Compound	Space group	Case	Method	Remark	Result
monoclinic ZrO2	P21/c	Hf migration by the vacancy mechanism, path: the lowest for long-range travel along one line, on Zr's site, paired with a vacancy of Zr, charge -4	PBEsol	a rival form or path lies close; not checked against measurements	migration volume (positive if pressure raises the barrier) -5.3 Å³; slope of the migration barrier with tensile biaxial strain in the (001) plane 23 meV/%; slope of the migration barrier with tensile strain under uniaxial stress along [100] 21 meV/%
boron-doped GaN, hexagonal BN-like polymorph with planarity enforced, 8.33% cation-site doping	-	lattice-matched in plane to wurtzite (0001), biaxially strained by -3%, one SQS supercell (Ga44B4N48)	PBEsol	not checked against measurements	energy relative to the wurtzite film 538.8 meV per formula unit